crystal, system, theory, remark, integrated s spin density within the atom's PAW sphere [electrons]
reduced-density amorphous InGaZnO4 (ρ = 5.53 g cm⁻³), "H atom (neighbours In at 1.80 Å (which has 4 O), In at 2.04 Å (3 O); nearest O at 2.82 and 2.86 Å) at an O vacancy holding one H (charge 0; as H on metal; the missing O was bonded to 4 In; nearest metals In at 2.2 Å, In at 2.3 Å, In at 2.6 Å, In at 2.7 Å and Ga at 3.6 Å)", r2SCAN, a learned potential made the glass; this form is never the stable one in HSE06, 0.006